Formula  Symmetry  System  Theory  Remark  Result  measured
Mn$_6$BaO$_{12}$  C2/m, No. 12  -  an independent-particle absorption spectrum (r2SCAN, shifted to HSE06's gap)  -  calculated offset of the absorption edge above E$_g$ 0.00 eV  -
GaLiSi  F$\bar{4}$3m, No. 216  -  HSE06 hybrid DFT  -  calculated minimum direct energy gap 2.14 eV  -
Gd2ZrO5  Cmcm  temperature: 300  Boltzmann equation in PET-OMat, on a structure that the potential relaxed and DFT didn't  without scattering by spins  lattice thermal conductivity along the b axis at 300 K from the Boltzmann transport equation with a machine-learning potential 5.23 W m⁻¹ K⁻¹; κ$_L$ along c at 300 K (MLIP-BTE) 8.17 W m⁻¹ K⁻¹  -
zinc-blende InP  F-43m  -  Boltzmann equation in the hybrid HSE06  -  relative weight of the Wigner coherence term in κ$_{lat}$ at 300 K (BTE with the HSE06 hybrid functional) 0.54 %; lattice thermal conductivity anisotropy ratio κ$_{max}$/κ$_{min}$ at 300 K (BTE, HSE06) 1.00; lattice thermal conductivity along the least conductive direction at 300 K (BTE, HSE06) 81.54 W m⁻¹ K⁻¹; average phonon broadening relative to mode frequency at 300 K from the BTE with the HSE06 hybrid functional 0.27 %; direction-averaged lattice thermal conductivity κ$_{lat}$ at 300 K from the HSE06 phonon BTE 81.54 W m⁻¹ K⁻¹; orientation-averaged phonon thermal conductivity at 300 K for a crystallite size of 20 nm, calculated with the HSE06 hybrid functional 5.25 W m⁻¹ K⁻¹  thermal conductivity = 70 W/(m K) (zincblende, 298 K)
rutile TiO$_2$  P4$_2$/mnm, No. 136  -  HSE06 hybrid DFT  -  calculated minimum direct energy gap 3.38 eV  smallest direct gap = 3.2 eV (rutile)
Sb$_4$Te$_3$S$_3$  R3m, No. 160  -  HSE06 hybrid DFT  -  calculated E$_g$ 0.46 eV  -
MgBiF$_6$  R$\bar{3}$, No. 148  -  r2SCAN meta-GGA  -  formation energy -2.77 eV per atom  -
Sc$_3$Se  Cmcm, No. 63  (021) facet  r2SCAN meta-GGA  -  surface energy γ 1.09 J/m2  -
Ta7Mo5  P4/mmm  -  r2SCAN meta-GGA  -  net spin moment 0.00 μB/atom  -
rhombohedral GeTe  -  gap: own, wavelength: 248, period: 100, width: 30, height: 150  r2SCAN+D4, with independent particles  -  n (film, λ = 248 nm) 1.13; film extinction coefficient at 248 nm 2.26  -
Y$_3$Si$_4$  Cmcm, No. 63  -  r2SCAN meta-GGA  -  intermediate principal plasma energy normalized to the largest 0.88; solar absorptance of a flat surface 46 %; daylight transmittance at a film thickness of 10 nm 24 %; plasmonic figure of merit −ε′/ε″ at 633 nm 0.00; reflectance R at λ = 633 nm 55 %; polarization contrast in reflectance at 633 nm 7 points  -
Ta$_2$AlO$_6$  Cmmm, No. 65  (100) facet  r2SCAN meta-GGA  -  IP 4.55 eV  -
CdC6O2N10H8  P21/c  -  HSE06 hybrid DFT  -  calculated E$_g$ 5.98 eV  -
RhSbSe  P2$_1$3, No. 198  -  strained cells' levels (r2SCAN, without spin-orbit coupling)  -  deformation potential E$_{def}$ of the valence band 1.7 eV  -
Al$_3$Fe$_{12}$Cr$_2$Dy$_2$  R$\bar{3}$m, No. 166  (10$\bar{1}$0) facet  r2SCAN meta-GGA  -  E$_{vac}$ − E$_F$ 3.94 eV  -
Y$_2$LaGe$_4$  Immm, No. 71  -  r2SCAN meta-GGA  -  highest Γ-point phonon frequency without LO–TO splitting 219 cm-1; wavenumber of the softest optical phonon 49 cm-1; vibrational frequency of lanthanum moving in phase with its own copies 99.9 cm-1  -
CaCu5  P6/mmm  -  DFT (PBEsol)  -  phonon-limited electrical resistivity at 300 K in the lowest-resistivity direction 3.84 micro-ohm cm; resistivity anisotropy ρ$_{max}$/ρ$_{min}$ 1.71; phonon-limited electrical resistivity at 77 K from the Ziman formula 0.86 micro-ohm cm; phonon-limited temperature coefficient of resistivity α (300 K) 0.360 % per K; Drude relaxation time at 300 K 21.5 fs; plasma frequency (PBEsol) 6.54 eV  -
TaNbB  Cmcm  (021) surface  r2SCAN+rVV10  -  surface energy γ 3.42 J/m2  -
Bi$_2$Sr$_2$Te$_5$  P$\bar{3}$m1, No. 164  -  r2SCAN+rVV10  -  G 20 GPa; modulus of elasticity 49 GPa  -
HgZnTeS  R3m  -  r2SCAN meta-GGA  -  formation energy -0.44 eV per atom  -
Ir$_6$HfY$_5$  Cmmm, No. 65  -  Eliashberg theory (on r2SCAN's linear response, with PBEsol's spin-orbit correction)  -  electronic heat capacity coefficient calculated with r2SCAN, after any correction for spin-orbit interaction 11.06 mJ/(mol K²); anisotropic Eliashberg T$_c$ (r2SCAN, with any spin-orbit correction) 0.0 K; r2SCAN electron-phonon coupling constant λ including any spin-orbit correction 0.12; r2SCAN superconducting transition temperature from isotropic Eliashberg theory including any spin-orbit correction 0.0 K; electron–phonon coupling constant times mean square phonon energy 22.2 meV²; α²F-weighted log-average phonon energy from r2SCAN, including any correction for SOC 9.5 meV  -
Ruddlesden-Popper FeSr$_2$O$_4$  -  -  r2SCAN meta-GGA  -  polarization contrast in reflectance at 633 nm 16 points; average interband ε$_2$ from 800 to 2500 nm 1.8; average C$_{abs}$/V of a small sphere in water (λ = 700–1350 nm) 18.1 μm² per μm³; average C$_{abs}$/V of a small sphere in water (λ = 400–700 nm) 14.2 μm² per μm³  -
Ti3Nb3Sn2  R32  -  r2SCAN meta-GGA  -  formation energy -0.28 eV per atom  -
RhRuHfSc  F$\bar{4}$3m, No. 216  -  r2SCAN meta-GGA  -  net spin moment 0.00 μB/atom  -